Calculated properties

MACE-MPA-0 (machine-learned potential) run on TlHIBr (Ima2) finished: transverse sound velocity vt of the polycrystalline aggregate = 0.955 km/s, θD from the mean sound velocity = 98.25 K
SevenNet-l3i5 (machine-learned potential) run on YLu3Zn2In2 (I4mm) (remark: doubtful: it relaxed to a cell whose proportions differ from the given one's by over 8%) finished: transverse sound velocity vt of the polycrystalline aggregate = 1.349 km/s, θD from the mean sound velocity = 157.7 K
PBEsol run on MgZn5Te6 (P-31m) finished: transverse sound velocity vt of the polycrystalline aggregate = 1.261 km/s, θD from the mean sound velocity = 148.9 K
PBEsol run on In6AlP5As2 (R3m) finished: transverse sound velocity vt of the polycrystalline aggregate = 2.595 km/s, θD from the mean sound velocity = 293.2 K
PET-OMAD-S (machine-learned potential) run on Ta2WN3 (R32) finished: transverse sound velocity vt of the polycrystalline aggregate = 3.515 km/s, θD from the mean sound velocity = 532.0 K
r2SCAN run on Ni2PdSn (P4/mmm) finished: transverse sound velocity vt of the polycrystalline aggregate = 2.706 km/s, θD from the mean sound velocity = 375.9 K
PBEsol run on Pb2Sn2TeSSe2 (Pm) finished: transverse sound velocity vt of the polycrystalline aggregate = 1.717 km/s, θD from the mean sound velocity = 187.0 K
MACE-MPA-0 (machine-learned potential) run on Cu2Hg2In2TeS5 (P1) finished: transverse sound velocity vt of the polycrystalline aggregate = 1.748 km/s, θD from the mean sound velocity = 199.7 K